First-principles data

The Ca(Al) defect in 2H-aluminum nitride (charge +1, spin 1, about Cs symmetry, nucleus: N with 4 Al at 1.86 to 1.91 Å, 2.8 Å from the atom with the most spin, mean of 2 alike) was studied in DD-PBE0 on HSE06 geometries, where its ¹⁴N Fermi contact hyperfine constant equals 2.08 MHz, its axial part b of the ¹⁴N hyperfine interaction (A∥ = a_iso + 2b) equals 1.73 MHz, its quadrupolar coupling constant CQ for nitrogen-14 equals -0.12 MHz and its Voronoi atomic spin population ρ equals 0.060 electrons.